First-principles data

| formula | symmetry | method | ionization potential [eV] |
|---|---|---|---|
| (001)-oriented SbAsSe3 surface | Pnma, No. 62 | r2SCAN+rVV10 | 5.32 |